Computed values

- reaction of Ni(acac)2 with SiH₂I₂ in the gas phase to give Ni(acac)I and SiH₂IOC(CH₃)(CHC(CH₃)(O)), acac: acetylacetonate: ωB97X-D3(BJ) Ni-I distance (new bond in the first product) 2.43 Å, Ni-I Mayer bond order (new bond in the first product) 1.11, Hirshfeld charge on the Ni in the first product 0.36 e, Si-O distance (new bond in the second product) 1.72 Å, Si-O Mayer bond order (new bond in the second product) 1.44, Hirshfeld charge on the Si in the second product 0.33 e